Task: estimate the r2SCAN result for IrHfPtO6 [Pmn2_1].
Answer: volumetric mass density 10.83 g/cm³, energy above the lowest-energy combination of other phases 25 meV atom⁻¹, cohesive energy of the solid 5.79 eV atom⁻¹ and D(E_F) 0.16 per eV per atom

Task: estimate the r2SCAN result for NbTi2NiN5 [C2/m].
Answer: volumetric mass density 6.07 g/cm³, cohesive energy of the solid 6.04 eV atom⁻¹ and D(E_F) 0.078 per eV per atom

Task: estimate the r2SCAN+rVV10 result for MoAgPO4F2 [P-1].
Answer: volumetric mass density 4.69 g/cm³, energy above the lowest-energy combination of other phases 44 meV atom⁻¹, cohesive energy of the solid 4.99 eV atom⁻¹ and D(E_F) 0.06 per eV per atom

Q: What does r2SCAN give for CaSnC2O6 [Pc]?
A: The volumetric mass density is 3.51 g/cm³ and the cohesive energy of the solid is 5.66 eV atom⁻¹.

Q: What does r2SCAN+rVV10 give for Ge3As6S [P2_1/c]?
A: The volumetric mass density is 4.77 g/cm³, the energy above the lowest-energy combination of other phases is 26 meV atom⁻¹ and the cohesive energy of the solid is 3.45 eV atom⁻¹.

Q: What does r2SCAN give for Ta3Ni4K3O17 [P3m1]?
A: The volumetric mass density is 6.60 g/cm³, the energy above the lowest-energy combination of other phases is 89 meV atom⁻¹ and the cohesive energy of the solid is 5.41 eV atom⁻¹.

Q: What does r2SCAN+rVV10 give for Ta2SiO7 [C2/c]?
A: The volumetric mass density is 6.99 g/cm³, the energy above the lowest-energy combination of other phases is 36 meV atom⁻¹ and the cohesive energy of the solid is 7.22 eV atom⁻¹.

Q: What does r2SCAN+U give for NbNi3O6 [P-1]?
A: The volumetric mass density is 5.69 g/cm³ and the energy above the lowest-energy combination of other phases is 88 meV atom⁻¹.

In the lab, MnSi2 (phase not stated) shows a density of 5.24 g/cm³ (286 K).
Q: What does r2SCAN+rVV10 give for MnSi2 [I4/mmm]?
A: The volumetric mass density is 5.31 g/cm³, the cohesive energy of the solid is 4.60 eV atom⁻¹ and the D(E_F) is 0.172 per eV per atom.

Task: estimate the r2SCAN+rVV10 result for CdMoTe2 [Cm].
Answer: volumetric mass density 6.35 g/cm³, energy above the lowest-energy combination of other phases 24 meV atom⁻¹, cohesive energy of the solid 3.45 eV atom⁻¹ and D(E_F) 0.21 per eV per atom

Task: estimate the r2SCAN+rVV10 result for Y3BiO6 [R-3].
Answer: volumetric mass density 6.15 g/cm³, energy above the lowest-energy combination of other phases 49 meV atom⁻¹ and cohesive energy of the solid 6.50 eV atom⁻¹

Task: estimate the r2SCAN result for Mn4Ir3Al4 [P4/mmm].
Answer: volumetric mass density 9.36 g/cm³, energy above the lowest-energy combination of other phases 36 meV atom⁻¹, cohesive energy of the solid 5.06 eV atom⁻¹ and D(E_F) 0.44 per eV per atom